[r²SCAN] monoclinic Cr3W6Re2 in No. 12: mean distance from the Re site to its 14 nearest neighbours = 2.840 Å